Computed values

Q: What does PBEsol give for a neutral Zr vacancy in ordered Zr$_{0.5}$Ti$_{0.5}$Si$_{2}$ (No. 38) (30-atom cell, from the pure elements)?
A: The energy of formation is 3.74 eV.

Task: estimate the PET-MAD-S 1.6 (machine-learned potential) result for a neutral Ta-on-W antisite in TaW2N3 (P-6m2) (24-atom cell, from the pure elements).
Answer: energy of formation -2.42 eV

Task: estimate the PBE result for a neutral Hf vacancy in rock-salt hafnium nitride (No. 225) (32-atom cell, N-rich) (remark: doubtful: it includes the strain energy of another functional's geometry).
Answer: energy of formation -2.04 eV

Task: estimate the PET-MAD-S 1.6 (machine-learned potential) result for a neutral H interstitial in FeB-type TiSi (Pnma) (32-atom cell, Si-rich).
Answer: energy of formation 0.32 eV

Task: estimate the PET-OMat-S (machine-learned potential) result for a neutral Al vacancy (next to 6 Al, 2 Ir, 2 Ni and 4 Ru) in Ru$_{3}$IrNi$_{2}$Al$_{6}$ (No. 99) (24-atom cell, from the pure elements).
Answer: energy of formation 3.53 eV

Task: estimate the LDA result for a neutral Sn vacancy (next to 6 Te) in Sn$_{2}$GeSeTe$_{2}$ (No. 156) (24-atom cell, from the pure elements) (remark: doubtful).
Answer: energy of formation 0.73 eV

Task: estimate the SevenNet-0 (machine-learned potential) result for a neutral interstitial O atom in Zr$_{3}$CN (No. 155) (30-atom cell, from the pure elements).
Answer: energy of formation -4.65 eV

Q: What does PBE+D3(BJ) give for a neutral Se vacancy in Se (P3121) (27-atom cell, from the pure elements)?
A: The energy of formation is 1.30 eV.

Q: What does PET-OMAD-S (machine-learned potential) give for a neutral Ge vacancy (site 2 of 5) in ordered Sn$_{0.125}$Ge$_{0.625}$Si$_{0.25}$ (No. 156) (32-atom cell, from the pure elements)?
A: The energy of formation is 2.70 eV.

Q: What does PBE give for a neutral S vacancy (site 4 of 4) in KInP$_{2}$S$_{7}$ (No. 5) (33-atom cell, from the pure elements)?
A: The energy of formation is 0.56 eV.

Task: estimate the PBEsol result for a neutral Te vacancy (site 2 of 5) in Ge$_{2}$BiSbTe$_{5}$ (No. 8) (36-atom cell, from the pure elements).
Answer: energy of formation 1.13 eV

Task: estimate the PBE result for neutral Ga on the Al site (site 3 of 4) in ordered Ga$_{0.2}$Al$_{0.8}$As$_{0.8}$Sb$_{0.2}$ (No. 160) (40-atom cell, from the pure elements) (remark: doubtful: it includes the strain energy of another functional's geometry).
Answer: energy of formation 0.30 eV

Q: What does PBE give for a neutral C-on-N antisite in Nb3CN2 (R32) (24-atom cell, from the pure elements) (remark: doubtful: it includes the strain energy of another functional's geometry)?
A: The energy of formation is 2.18 eV.

Q: What does AM05 give for a neutral Cs vacancy (next to 4 Br, 6 Cs and 4 I) in Cs3BrI2 (Cmmm) (24-atom cell, from the pure elements) (remark: doubtful: it includes the strain energy of another functional's geometry)?
A: The energy of formation is 3.63 eV.

Task: estimate the PET-OMat-S (machine-learned potential) result for a neutral Al vacancy (next to 9 Al and 3 Cu) in CuAl$_{3}$ (No. 164) (36-atom cell, Cu-rich).
Answer: energy of formation 0.60 eV

Task: estimate the PBEsol result for a neutral O vacancy in Sc$_{2}$MgO$_{4}$ (No. 227) (28-atom cell, from the pure elements).
Answer: energy of formation 6.74 eV

Task: estimate the MACE-MPA-0 (machine-learned potential) result for a neutral Cr vacancy in CrN (I4/mmm) (32-atom cell, Cr-rich).
Answer: energy of formation 0.42 eV

Task: estimate the WC result for a neutral Si vacancy (site 2 of 2) in SnSi$_{2}$Ge$_{3}$ (No. 156) (24-atom cell, from the pure elements) (remark: doubtful: it includes the strain energy of another functional's geometry).
Answer: energy of formation 2.15 eV

Q: What does r2SCAN give for a neutral Ge vacancy (site 7 of 11) in Ge$_{11}$Si (No. 1) (24-atom cell, Si-rich) (remark: doubtful: it includes the strain energy of another functional's geometry)?
A: The energy of formation is 2.84 eV.

Task: estimate the MACE-MPA-0 (machine-learned potential) result for neutral As on the In site in Pt$_{5}$InAs (No. 123) (28-atom cell, from the pure elements).
Answer: energy of formation 1.54 eV

Q: What does PBEsol give for neutral interstitial Br in ScV$_{2}$N$_{2}$Br (No. 187) (24-atom cell, from the pure elements) (remark: doubtful: a reported test of magnetic order or of stability may not show what is said of it)?
A: The energy of formation is 1.01 eV.

Q: What does PBE give for a neutral Sc vacancy in ordered Sc$_{0.5}$Al$_{0.5}$N (No. 166) (28-atom cell, from the pure elements)?
A: The energy of formation is 8.23 eV.

Task: estimate the MACE-MPA-0 (machine-learned potential) result for a neutral Ge vacancy (site 3 of 5) in ordered Si$_{0.5}$Ge$_{2.5}$N$_{4}$ (No. 6) (28-atom cell, from the pure elements).
Answer: energy of formation 8.75 eV

Task: estimate the MACE-MPA-0 (machine-learned potential) result for a neutral Nb vacancy in ordered Ta$_{0.5}$Nb$_{0.5}$C (No. 123) (32-atom cell, from the pure elements).
Answer: energy of formation 4.04 eV

Q: What does r2SCAN give for a neutral Nb vacancy (site 2 of 2) in Nb$_{2}$WVO$_{8}$ (No. 35) (24-atom cell, from the pure elements) (remark: not the ground state; doubtful: it includes the strain energy of another functional's geometry)?
A: The energy of formation is 4.23 eV.

Q: What does rev-vdW-DF2 give for a neutral Sb vacancy in paraelectric antimony sulfoiodide (24-atom cell, from the pure elements)?
A: The energy of formation is 2.65 eV.

Q: What does PBE give for a neutral S-on-Se antisite in a sheet of GeSSe (36-atom cell, from the pure elements)?
A: The energy of formation is -0.21 eV.

Q: What does PBEsol+D3(BJ) give for a neutral Li vacancy in LiBaH3 (Pm-3m) (40-atom cell, from the pure elements) (remark: doubtful: it includes the strain energy of another functional's geometry)?
A: The energy of formation is 3.49 eV.

Q: What does r2SCAN+D3(BJ) give for neutral Cu on the Si site in ThCu$_{2}$Si$_{2}$ (No. 139) (25-atom cell, from the pure elements)?
A: The energy of formation is 0.82 eV.

Task: estimate the MACE-MPA-0 (machine-learned potential) result for a neutral Al vacancy (next to 10 Al and 2 Ni) in NiAl3 (Cmmm) (32-atom cell, Ni-rich).
Answer: energy of formation -0.02 eV

Q: What does PBE give for neutral Ta on the Ti site in TiTaAlC (No. 186) (32-atom cell, from the pure elements)?
A: The energy of formation is 0.42 eV.

Q: What does r2SCAN give for a neutral Si vacancy in ordered Sn$_{0.25}$Si$_{0.25}$Ge$_{0.5}$ (No. 115) (32-atom cell, from the pure elements) (remark: doubtful)?
A: The energy of formation is 2.70 eV.